Compound  Symmetry  System  Method  Remark  Result
Si (elemental silicon)  -  substitutional Ir impurity, N↑ − N↓ equivalent to 1 μB at q = 0 and 0 μB at q = -1  r²SCAN  one charge would lose its carrier to a band; from an extrapolated curve; such barriers missed their lab check, and real ones can be far lower  classical barrier for hole capture at charge state -1 (configuration-coordinate diagram) 2.12 eV
adjacent Nb-on-W and C-on-Se substitution pair in suspended monolayer 2H-WSe<sub>2</sub>  -  -  HSE  such values missed their lab check  (-/2-) defect level above the top of the valence band 2.21 eV; (-/2-) defect level below the bottom of the conduction band -0.14 eV; vacuum-referenced (-1/-2) charge transition level -3.26 eV
uncoated NiAl(110) substrate  -  ordered monolayer of the carboxylic acid C12H25NO2 (R-COOH → RCOO* + ½ H2, R = 11-aminoundecyl), molecular coverage 4.33 nm⁻², 1 per periodic cell  rev-vdW-DF2  -  number of gauche defects in the tails 0 per cell; mean number of adsorbate–substrate bonds 2 per molecule; average distance from the adsorbate's O to the surface Al atoms it is bonded to 1.90 Å
GaMe3 adsorbed on bare amorphous HfO2  -  molecularly adsorbed at 0.84 per nm²  r2SCAN+rVV10  one small patch, and a learned potential made the glass  substrate deformation energy E<sub>def</sub>,sub 0.40 eV; E<sub>def</sub>(adsorbate) 0.52 eV; adsorbate-slab interaction energy, excluding deformation energies -2.74 eV; E<sub>ads</sub>,nl (nonlocal dispersion part of the adsorption energy) -0.40 eV
Ti adatom on bare InP(110)  -  -  r2SCAN+rVV10  this method missed its lab check on metal adatoms; the adatom is metastable, as it's lower once it enters or rearranges the surface; it lies within the top layers, so is no ordinary adatom  adsorption energy referenced to the isolated gas-phase atom (negative if bound) -3.999 eV
baddeleyite (zirconium oxide)  -  As replacing Zr, N↑ − N↓ equivalent to 0 μB at q = +1 and 1 μB at q = 0  DD-r2SCAN  one charge is never the lowest (negative U); the host also self-traps holes; such values missed their lab check  vertical emission energy for radiative hole capture at charge state 0 1.04 eV; vertical photoionisation energy for hole release from charge state +1 5.41 eV
Al (aluminium)  #225  adsorbed Cl* on the (111) facet, Cl adsorbed at the close-packed B step (triangular microfacet) of unreconstructed stepped (332) with 13.1 Å wide terraces, coordinated to 1 edge Al, one adsorbate every 8.5 Å along the step  GGA-PBEsol  converged only to about 0.04 eV  WF shift vs. the pristine surface 0.44 eV
orthorhombic Sb2Se3  Pnma  Br on Se's site, on the 4c site with 3 Sb neighbours at a mean 2.76 Å  r2SCAN+rVV10  -  d<sub>min</sub>(Br–Sb), q = -1 2.94 Å; Br displacement from the ideal lattice site, charge state -1 0.10 Å
N-doped ZnSe (F-43m, 6.25% of Se sites substituted, 1.4×10²¹ cm⁻³)  -  periodic neutral impurities, r2SCAN lattice of the undoped host, spin-orbit coupling neglected  TASK on r2SCAN geometries  the same calculation in HSE06 missed its lab check  calculated Δ(E<sub>C</sub> − E<sub>V</sub>) of the pristine host with the same density p of jellium-compensated holes 0.046 eV; optical bandgap increase of the undoped host with as many holes in a homogeneous neutralizing background 0.470 eV; m*<sub>h</sub>,opt of the undoped host at matched carrier density with jellium compensation 0.723 m_0; bare plasma energy of the undoped host with the same number of holes in jellium 1.62 eV
bare hexagonal La2O3(0001)  -  Si atom (in SiH3; bonded to 3 H, and to 2 La of the surface) of reacted Si2H6 (split into SiH3 (on O) and SiH3 (on La)), coverage 0.83 per nm²  r2SCAN on r2SCAN+rVV10 geometries  other products may be lower  atoms-in-molecules (AIM) charge on Si in the ground state 1.34 e
C dangling bond (backed by three Si) with added NH2 near the interface of Al2O3 on 4H-SiC(0001)  -  4H-SiC(000-1) C-face/Al<sub>2</sub>O<sub>3</sub>, interface no. 2, 1.1 Å on the semiconductor side  r²SCAN  one site in one model; the passivant also bonds to other atoms; its depth differs with its charge; this method missed its lab check  nitrogen-hydrogen bond length, charge state 0 1.017 Å; harmonic N-H stretch wavenumber, charge state 0 3350 cm-1; N-H stretching-mode wavenumber including anharmonicity, charge state 0 3134 cm-1; harmonic N-D stretch wavenumber at charge state 0 2448 cm-1; anharmonic N-D stretch wavenumber at charge state 0 2333 cm-1
fluorosilicate glass (SiOF) with 7% F (modelled as Si36F8O68)  -  reaction Si-O + HBr → Si-Br + H-O of one molecule with one Si-O bond, at one 1.59 Å bond picked as typical, with the attacked Si bonded to 1 F and 3 O, and the leaving O to 2 Si at an angle of 153° to the bond  r2SCAN+rVV10  this method missed its lab check on reaction energies; the glass is a bond-switching model; the attacked bond doesn't fully break  E(product) − E(empty glass) − E(free molecule) 1.15 eV